## rhombohedral Ti$_{3}$AlC (R-3m), Pb-for-Ti substitution, sublattice concentration 1/21
PBEsol results
N(E) within ~0.4 eV of E$_{F}$: 0.742 states/eV per atom

## orthorhombic PbO$_{2}$ (Pnma), Ti-for-Pb substitution, sublattice concentration 1/8
PBEsol results
N(E) within ~0.4 eV of E$_{F}$: 0.396 states/eV per atom

## TiMo2TaSi4 (Pmm2), neutral Si vacancy (next to 2 Mo, 6 Si, 2 Ta and 2 Ti), 32-atom cell
HSE06 results
N(E) within ~0.4 eV of E$_{F}$: 0.387 states/eV per atom

## tetragonal CaY$_{2}$Au$_{3}$ (P4/mmm), Ni-for-Au substitution (14-fold site), sublattice concentration 1/12
HSE06 results
N(E) within ~0.4 eV of E$_{F}$: 0.491 states/eV per atom

## rhombohedral Ca$_{3}$PtZn$_{8}$ (R-3m), neutral missing Ca atom (16-fold site), 48-atom simulation cell
r2SCAN+SOC results
N(E) within ~0.4 eV of E$_{F}$: 0.396 states/eV per atom

## tetragonal AgCuZn$_{2}$ (I-4m2)
r²SCAN results
N(E) within ~0.4 eV of E$_{F}$: 0.218 states/eV per atom

## NbRuCu (I4mm), Ta substituting for Nb, 1 in 9
HSE06 results
N(E) within ~0.4 eV of E$_{F}$: 0.386 states/eV per atom

## cubic Mo$_{3}$Al$_{2}$C (P4$_{1}$32)
HSE06 results
N(E) within ~0.4 eV of E$_{F}$: 0.490 states/eV per atom

## tetragonal ordered BaIn$_{0.5}$Ga$_{3.5}$ (P-4m2)
WC results
N(E) within ~0.4 eV of E$_{F}$: 0.288 states/eV per atom

## trigonal WMo$_{2}$VS$_{8}$ (P3m1), neutral W-on-Mo antisite defect (site 1 of 2), 36-atom simulation cell
OFR2 results
N(E) within ~0.4 eV of E$_{F}$: 0.120 states/eV per atom
spin polarisation in the vicinity of the Fermi level: -44.83 %
net spin magnetisation per cell: 2.852 Bohr magnetons
highest spin magnetic moment among all atomic sites: 0.940 Bohr magnetons

## orthorhombic TaIrSi (Pnma), Ag-for-Ir substitution, Ag doping level: 12.5%
mBEEF results
N(E) within ~0.4 eV of E$_{F}$: 0.357 states/eV per atom

## tetragonal VPd$_{6}$In (P4/mmm)
WC results
N(E) within ~0.4 eV of E$_{F}$: 0.730 states/eV per atom
spin polarisation in the vicinity of the Fermi level: 32.80 %
highest spin magnetic moment among all atomic sites: 0.650 Bohr magnetons

## NbMo7 (R-3m), Ta substituting for Nb, 1 in 4
HISS results
N(E) within ~0.4 eV of E$_{F}$: 0.371 states/eV per atom

## tetragonal Ti$_{5}$CuAl$_{4}$ (P4/mmm), neutral Cu-on-Ti antisite defect (site 2 of 3), 40-atom simulation cell
r2SCAN+rVV10 results
N(E) within ~0.4 eV of E$_{F}$: 0.795 states/eV per atom

## orthorhombic BaNb$_{4}$O$_{6}$ (Cmmm), Cl-for-O substitution (4-fold site), sublattice concentration 1/18
HSE06 results
N(E) within ~0.4 eV of E$_{F}$: 0.188 states/eV per atom

## orthorhombic BaIrAl$_{4}$ (Pmma)
r2SCAN+SOC results
N(E) within ~0.4 eV of E$_{F}$: 0.328 states/eV per atom